Computed values

Ba₄Ga₅Mg₅Na₅Se₂₀Sr (space group No. 82) by r2SCAN → static dielectric constant 11
GeS₄Tl₂ (space group No. 14) by r2SCAN+rVV10 → formation energy -0.4 eV per atom
Sb₂Te₃Zn₄ (space group No. 115) by r2SCAN+rVV10 → shear modulus 22 GPa, Young's modulus 56 GPa
TiRu2O6 (space group P21212), (010) surface by r2SCAN → surface energy 1.3 J/m²